First-principles data

compound; theory; remark; result
(112) twin boundary in the monoclinic phase of HfO2; r²SCAN; a lower structure may exist; "shortest Hf-Hf distance 3.07 Å; shortest Hf-O distance 1.88 Å; shortest O-O distance 2.48 Å"
Σ3 (112)[1-10] symmetric tilt grain boundary in rock-salt HfN; r²SCAN; -; "shortest Hf-Hf distance 3.09 Å; shortest Hf-N distance 2.12 Å; shortest N-N distance 3.02 Å"